Calculated properties

r2SCAN meta-GGA gives the (001) surface plane of Fe5Ni2 [I4/mmm] a surface energy of 2.23 J/m^2.

r2SCAN meta-GGA predicts that the (100) surface plane of BaCaTi2O6 [Amm2] has a surface energy of 1.11 J/m^2.

r2SCAN meta-GGA gives the (10-10) surface plane of Sc3CuAl3Si2 [P-62m] a surface energy of 1.38 J/m^2.

r2SCAN meta-GGA predicts that the (010) surface of Sr3Au3Al2 [Cmcm] has a surface energy of 0.48 J/m^2.

r2SCAN meta-GGA gives the (110) surface plane of LiIrGa2 [Fm-3m] a surface energy of 1.06 J/m^2.

r2SCAN+rVV10 gives the (012) surface of BaAg2Te2 [Pnma] a surface energy of 0.58 J/m^2.

r2SCAN meta-GGA predicts that the (100) surface plane of Na7Sr8Mn8PdH48 [P1] has a surface energy of 0.38 J/m^2.

r2SCAN+rVV10 gives the (100) surface of Pb4Sn11MoTe16 [I4/mmm] a surface energy of 0.35 J/m^2.

RPBE gives the (10-10) surface of ZrMn6Ge6 [P6/mmm] a surface energy of 1.41 J/m^2.

r2SCAN meta-GGA predicts that the (11-20) surface of MnFe4Ga [P3m1] has a surface energy of 1.93 J/m^2.

r2SCAN meta-GGA gives the (111) surface plane of BaAg4Ga2 [Cmmm] a surface energy of 0.82 J/m^2.

r2SCAN+U+rVV10 gives the (111) surface plane of MgSeO4 [Cmcm] a surface energy of 0.79 J/m^2.